{"formula": "La4RuAg3", "sg": "P4/mmm", "xc": "r²SCAN", "average La Bader charge [e]": 1.25, "average Ru Bader charge [e]": -1.52, "average Ag Bader charge [e]": -1.16}
{"formula": "GaZn2Ba", "sg": "No. 38", "xc": "r²SCAN", "average Ba Bader charge [e]": 1.17, "average Zn Bader charge [e]": -0.34, "average Ga Bader charge [e]": -0.49}